HSE06 predicts that MgCu₂GeSe₄ (100) (I-42m) (8.6 Å thick) has an E_surf of 0.8 J/m². PBEsol+DMFT gives a neutral Mg antisite on the Mn site in Mg₂MnPd₃ (P-3m1) (supercell of 36 atoms) (remark: not the ground state) a largest long-lived d-shell local moment in the paramagnetic state of 3.809 μB and a largest equal-time local magnetic moment of any d shell of 3.885 μB. HSE06 predicts that Ni substituting for Ir (next to 12 Ir) in Ir7Ga (Fm-3m) (14.3% Ni) has a density of states within about 0.4 eV of the Fermi energy of 0.891 states/eV per atom. PET-MAD-S 1.6+D3(BJ) (machine-learned potential) predicts that a neutral La interstitial in LaSAt (R-3m) (24-atom cell, from the pure elements) has a ΔEf of -1.5 eV. MACE-MPA-0 (machine-learned potential) predicts that HgZn₄STe₄ (100) (Imm2) (4.3 Å thick) has an E_surf of 0.1 J/m². HISS gives Zn substituting for Ag in a sheet of Ag2HfCl6 (1 in 8) an electron affinity of 3.7 eV. r2SCAN+rVV10 gives Cu at the Si position (site 5 of 5) in SiC (P3m1) (1-in-35 replacement) a ΔE_sub of 5.3 eV. HISS gives a neutral O monovacancy (next to 2 Fe) in Sr₃Fe₂SnO₉ (P-3) (supercell of 45 atoms) a M_tot per cell of 26 μB and a maximum atom-resolved spin moment of 3.968 μB. optPBE-vdW predicts that the (11-20) surface of InGa2B2Sb5 (R3m) (8.2 Å film) (remark: doubtful: it includes the strain energy of another functional's geometry) has an E_surf of 0.3 J/m². PBEsol gives Hf₃Mn₂Pd (110) (P4/mmm) (6.7 Å thick) an electron work function of 4.2 eV. r²SCAN gives TiGaAl (001) (I4₁/amd) (18.0 Å thick) an electron work function of 4.3 eV. HSE03 predicts that Ta₂Fe₃Co (10-10) (P6₃/mmc) (4.1 Å thick) has an electron work function of 4.2 eV. TASK gives Ca₂Pd₃AuAs₄ (P-4m2) a density of states within about 0.4 eV of the Fermi energy of 0.316 states/eV per atom. LDA gives GaAs (100) (P4₂/mnm) (6.9 Å thick) an electron affinity of 4.4 eV. In the lab, GaAs (F-43m) shows an electron affinity of 4 eV (single crystal, (100) face, photoemission yield spectroscopy). HSE06 gives Sc₄Sn₂N (I4/mmm) a density of states within about 0.4 eV of the Fermi energy of 0.580 states/eV per atom. vdW-DF-cx gives Cs₂HfCl₅I (I4mm) an orientationally averaged effective hole mass (harmonic average) of 0.912 m_e. r2SCAN+D3(BJ) gives HfZrSe₃Te (C2/m) (remark: doubtful: the gap is so narrow that the bands may be crossed or inverted) a calculated lowest direct bandgap of 0.111 eV. HSE06 predicts that Co at the Ag position in AgAlS₂ (P3m1) (1-in-9 replacement) has a calculated largest spacing between adjacent energy levels near the Fermi level of 1.892 eV, a calculated HOMO-LUMO gap of 1.892 eV, a M_tot per cell of 2 μB and a maximum atom-resolved spin moment of 1.901 μB. In experiments on undoped AgAlS2 (chalcopyrite, I-42d), the band gap is 3.13 eV. HISS predicts that CaY2AlO (P4/mmm) has a volume of 21 Å3/atom. PBEsol predicts that HgZn₃SeTe₃ (R3m) has an elastic stiffness c33 of 93.15 GPa, an elastic stiffness c44 of 18.20 GPa and a Poisson's ratio (Voigt–Reuss–Hill average) of 0.319. HISS gives Pd₂P (Cmc2₁) a density of states within about 0.4 eV of the Fermi energy of 0.220 states/eV per atom. rev-vdW-DF2 predicts that Hf₂TiSnTe₈ (P2/m) has a heat of formation of -0.6 eV atom⁻¹. WC predicts that RhPS (P2₁3) has a median optical excitation energy of 3.397 eV. r²SCAN predicts that EuH₂ (010) (Pnma) (5.4 Å thick) has a maximum atom-resolved spin moment of 6.585 μB.